First-principles data

At the PBEsol on HSE06 bands level, holes in AgAlO2 (space group P63/mmc) shows a charge-carrier drift mobility μ at a temperature of 300 K of 6.3 cm² V⁻¹ s⁻¹, a weighted mobility μ_w at 300 K of 450 cm² V⁻¹ s⁻¹, a carrier diffusion coefficient at 300 K of 0.16 cm²/s, a momentum scattering time (300 K) of 9.5 fs, an acoustic-mode share of the electrical resistance to the nearest 5 per cent of 25 and a conductivity effective mass at 300 K of 2.6 m0.
According to PBEsol on HSE06 bands, positive charge carriers (holes) in β-trigermanium tetranitride (remark: At their thermal speed the carriers would travel less than 0.5 nm between collisions, so transport in bands, which the calculation assumes, doesn't hold) has a drift mobility μ_a along a at T = 300 K of 1.1 cm² V⁻¹ s⁻¹ and a 300 K charge-carrier drift mobility parallel to the c-axis of 6.5 cm² V⁻¹ s⁻¹.
At the PBEsol on HSE06 bands+SOC level, positive charge carriers (holes) in 3C-carborundum (space group F-43m) (remark: The mobility isn't shown to be converged with the carriers' mesh of wavevectors) shows a charge-carrier drift mobility μ at a temperature of 300 K of 170 cm² V⁻¹ s⁻¹, a weighted mobility μ_w at 300 K of 810 cm² V⁻¹ s⁻¹, a carrier diffusion coefficient at 300 K of 4.4 cm²/s, a momentum scattering time (300 K) of 72 fs, a conductivity effective mass at 300 K of 0.74 m0 and a m*_DOS (all valleys, 300 K) of 2.8 m0.
According to PBEsol on HSE06 bands, n-type carriers in Mg2Si (dimagnesium silicide) (space group Fm-3m) (remark: The power factor isn't converged with the carriers' mesh of wavevectors) has a charge-carrier drift mobility μ at a temperature of 300 K of 650 cm² V⁻¹ s⁻¹, a weighted mobility μ_w at 300 K of 290 cm² V⁻¹ s⁻¹, a carrier diffusion coefficient at 300 K of 17 cm²/s, a momentum scattering time (300 K) of 100 fs, an acoustic-mode share of the electrical resistance to the nearest 5 per cent of 5 and a conductivity effective mass at 300 K of 0.28 m0.
According to PBEsol on HSE06 bands, n-type carriers in alpha-rhombohedral elemental boron (remark: The power factor isn't converged with the carriers' mesh of wavevectors) has a charge-carrier drift mobility μ at a temperature of 300 K of 270 cm² V⁻¹ s⁻¹, a weighted mobility μ_w at 300 K of 730 cm² V⁻¹ s⁻¹, a carrier diffusion coefficient at 300 K of 7.0 cm²/s, a momentum scattering time (300 K) of 120 fs, an acoustic-mode share of the electrical resistance to the nearest 5 per cent of 20 and a conductivity effective mass at 300 K of 0.80 m0.
According to PBEsol on HSE06 bands, n-type carriers in spinel magnesium cobaltite has a charge-carrier drift mobility μ at a temperature of 300 K of 92 cm² V⁻¹ s⁻¹, a weighted mobility μ_w at 300 K of 490 cm² V⁻¹ s⁻¹, a carrier diffusion coefficient at 300 K of 2.4 cm²/s, a momentum scattering time (300 K) of 49 fs, an acoustic-mode share of the electrical resistance to the nearest 5 per cent of 15 and a conductivity effective mass at 300 K of 0.94 m0.
According to PBEsol on HSE06 bands+SOC, positive charge carriers (holes) in cadmium silicon diphosphide chalcopyrite (remark: The power factor isn't converged with the carriers' mesh of wavevectors) has a drift mobility μ_a along a at T = 300 K of 270 cm² V⁻¹ s⁻¹ and a 300 K charge-carrier drift mobility parallel to the c-axis of 480 cm² V⁻¹ s⁻¹.
According to PBEsol on HSE06 bands, n-type carriers in tetragonal barium dioxide has a drift mobility μ_a along a at T = 300 K of 35 cm² V⁻¹ s⁻¹ and a 300 K charge-carrier drift mobility parallel to the c-axis of 13 cm² V⁻¹ s⁻¹.
According to PBEsol on HSE06 bands+SOC, positive charge carriers (holes) in chalcopyrite zinc germanium diphosphide (remark: The power factor isn't converged with the carriers' mesh of wavevectors) has a drift mobility μ_a along a at T = 300 K of 460 cm² V⁻¹ s⁻¹ and a 300 K charge-carrier drift mobility parallel to the c-axis of 590 cm² V⁻¹ s⁻¹.
At the PBEsol on HSE06 bands+SOC level, electrons in Mg3CdTe4 (space group P-43m) shows a charge-carrier drift mobility μ at a temperature of 300 K of 420 cm² V⁻¹ s⁻¹, a weighted mobility μ_w at 300 K of 32 cm² V⁻¹ s⁻¹, a carrier diffusion coefficient at 300 K of 11 cm²/s, a momentum scattering time (300 K) of 45 fs, an acoustic-mode share of the electrical resistance to the nearest 5 per cent of 5 and a conductivity effective mass at 300 K of 0.19 m0.
At the PBEsol on HSE06 bands+SOC level, n-type carriers in zinc-blende boron monoarsenide (remark: The power factor isn't converged with the carriers' mesh of wavevectors) shows a charge-carrier drift mobility μ at a temperature of 300 K of 1900 cm² V⁻¹ s⁻¹, a weighted mobility μ_w at 300 K of 2400 cm² V⁻¹ s⁻¹, a carrier diffusion coefficient at 300 K of 49 cm²/s, a momentum scattering time (300 K) of 310 fs, an acoustic-mode share of the electrical resistance to the nearest 5 per cent of 70 and a conductivity effective mass at 300 K of 0.29 m0.
According to PBEsol on HSE06 bands+SOC, positive charge carriers (holes) in gallium aluminum phosphide (Ga3AlP4) (space group P-43m) has a charge-carrier drift mobility μ at a temperature of 300 K of 200 cm² V⁻¹ s⁻¹, a weighted mobility μ_w at 300 K of 210 cm² V⁻¹ s⁻¹, a carrier diffusion coefficient at 300 K of 5.2 cm²/s, a momentum scattering time (300 K) of 62 fs, an acoustic-mode share of the electrical resistance to the nearest 5 per cent of 30 and a conductivity effective mass at 300 K of 0.55 m0.
At the PBEsol on HSE06 bands+SOC level, positive charge carriers (holes) in zinc-blende beryllium monosulfide (remark: The power factor isn't converged with the carriers' mesh of wavevectors) shows a charge-carrier drift mobility μ at a temperature of 300 K of 140 cm² V⁻¹ s⁻¹, a weighted mobility μ_w at 300 K of 230 cm² V⁻¹ s⁻¹, a carrier diffusion coefficient at 300 K of 3.6 cm²/s, a momentum scattering time (300 K) of 63 fs, an acoustic-mode share of the electrical resistance to the nearest 5 per cent of 25 and a conductivity effective mass at 300 K of 0.78 m0.
At the PBEsol on HSE06 bands+SOC level, positive charge carriers (holes) in α-quartz germanium(IV) oxide (remark: At their thermal speed the carriers would travel less than 0.5 nm between collisions, so transport in bands, which the calculation assumes, doesn't hold) shows a drift mobility μ_a along a at T = 300 K of 0.34 cm² V⁻¹ s⁻¹ and a 300 K charge-carrier drift mobility parallel to the c-axis of 1.1 cm² V⁻¹ s⁻¹.
At the PBEsol on HSE06 bands level, n-type carriers in chalcopyrite silver thioaluminate shows a charge-carrier drift mobility μ at a temperature of 300 K of 330 cm² V⁻¹ s⁻¹, a weighted mobility μ_w at 300 K of 39 cm² V⁻¹ s⁻¹, a carrier diffusion coefficient at 300 K of 8.5 cm²/s, a momentum scattering time (300 K) of 47 fs, an acoustic-mode share of the electrical resistance to the nearest 5 per cent of 5 and a conductivity effective mass at 300 K of 0.25 m0.
According to PBEsol on HSE06 bands+SOC, n-type carriers in polar orthorhombic hafnium(IV) oxide (space group Pca2_1) has a drift mobility μ_a along a at T = 300 K of 7.2 cm² V⁻¹ s⁻¹, a drift mobility μ_b along b at T = 300 K of 7.0 cm² V⁻¹ s⁻¹ and a 300 K charge-carrier drift mobility parallel to the c-axis of 12 cm² V⁻¹ s⁻¹.
At the PBEsol on HSE06 bands level, n-type carriers in tetragonal zirconium(IV) oxide shows a drift mobility μ_a along a at T = 300 K of 41 cm² V⁻¹ s⁻¹ and a 300 K charge-carrier drift mobility parallel to the c-axis of 19 cm² V⁻¹ s⁻¹.
At the PBEsol on HSE06 bands+SOC level, positive charge carriers (holes) in Zn8TeSe7 (space group F-43m) shows a charge-carrier drift mobility μ at a temperature of 300 K of 86 cm² V⁻¹ s⁻¹, a weighted mobility μ_w at 300 K of 76 cm² V⁻¹ s⁻¹, a carrier diffusion coefficient at 300 K of 2.2 cm²/s, a momentum scattering time (300 K) of 30 fs, an acoustic-mode share of the electrical resistance to the nearest 5 per cent of 5 and a conductivity effective mass at 300 K of 0.61 m0.
At the PBEsol on HSE06 bands level, positive charge carriers (holes) in TeO3 (tellurium(VI) oxide) (space group R-3c) (remark: At their thermal speed the carriers would travel less than 0.5 nm between collisions, so transport in bands, which the calculation assumes, doesn't hold) shows a drift mobility μ_a along a at T = 300 K of 3.3 cm² V⁻¹ s⁻¹ and a 300 K charge-carrier drift mobility parallel to the c-axis of 5.3 cm² V⁻¹ s⁻¹.
At the PBEsol on HSE06 bands level, n-type carriers in anatase titanium(IV) oxide (remark: The power factor isn't converged with the carriers' mesh of wavevectors) shows a charge-carrier drift mobility μ at a temperature of 300 K of 190 cm² V⁻¹ s⁻¹, a weighted mobility μ_w at 300 K of 150 cm² V⁻¹ s⁻¹, a carrier diffusion coefficient at 300 K of 4.9 cm²/s, a momentum scattering time (300 K) of 67 fs, an acoustic-mode share of the electrical resistance to the nearest 5 per cent of 0.00 and a conductivity effective mass at 300 K of 0.63 m0.
According to PBEsol on HSE06 bands, n-type carriers in orthorhombic beryllium silicon nitride has a drift mobility μ_a along a at T = 300 K of 580 cm² V⁻¹ s⁻¹, a drift mobility μ_b along b at T = 300 K of 570 cm² V⁻¹ s⁻¹ and a 300 K charge-carrier drift mobility parallel to the c-axis of 830 cm² V⁻¹ s⁻¹.
According to PBEsol on HSE06 bands+SOC, n-type carriers in ceria (ceric oxide) (space group Fm-3m) (remark: At their thermal speed the carriers would travel less than 0.5 nm between collisions, so transport in bands, which the calculation assumes, doesn't hold) has a charge-carrier drift mobility μ at a temperature of 300 K of 2.4 cm² V⁻¹ s⁻¹, a weighted mobility μ_w at 300 K of 170 cm² V⁻¹ s⁻¹, a carrier diffusion coefficient at 300 K of 0.062 cm²/s, a momentum scattering time (300 K) of 8.2 fs, an acoustic-mode share of the electrical resistance to the nearest 5 per cent of 0.00 and a conductivity effective mass at 300 K of 6.0 m0.
According to PBEsol on HSE06 bands+SOC, electrons in SrCu2O2 (space group I41/amd) has a drift mobility μ_a along a at T = 300 K of 130 cm² V⁻¹ s⁻¹ and a 300 K charge-carrier drift mobility parallel to the c-axis of 120 cm² V⁻¹ s⁻¹.
At the PBEsol on HSE06 bands+SOC level, holes in PtS (space group P42/mmc) (remark: Along at least one direction, the mobility isn't converged) shows a charge-carrier drift mobility μ at a temperature of 300 K of 400 cm² V⁻¹ s⁻¹, a weighted mobility μ_w at 300 K of 250 cm² V⁻¹ s⁻¹, a carrier diffusion coefficient at 300 K of 10 cm²/s, a momentum scattering time (300 K) of 140 fs, a conductivity effective mass at 300 K of 0.60 m0 and a m*_DOS (all valleys, 300 K) of 0.75 m0.